First-principles data

With HSE, we obtain for Mo on a lattice site ($\mathrm{Mo_{Si}}$) in elemental silicon (charge -1, spin 1/2, about D2d symmetry, nucleus: Si with 4 Si at 2.35 to 2.36 Å, 3.87 Å from the atom with the most spin, mean of 4 alike) (remark: the isotropic part lacks core polarization) an isotropic HFCC of ²⁹Si of -34.1 MHz and an anisotropic part b of the silicon-29 hyperfine interaction (where A∥ = a + 2b) of -1.95 MHz.
With PBEsol on HSE06 geometries, we obtain for a missing Si atom adjacent to an interstitial H atom ($\mathrm{v_{Si}}$–$\mathrm{H_{i}}$) in 3C-carborundum (3C polytype, charge -1, spin 1, about C3v symmetry, nucleus: Si with 4 C at 1.83 to 1.91 Å, 1.83 Å from the atom with the most spin, mean of 6 alike) (remark: the isotropic part lacks core polarization) an isotropic HFCC of ²⁹Si of 8.05 MHz and an anisotropic part b of the silicon-29 hyperfine interaction (where A∥ = a + 2b) of -0.42 MHz.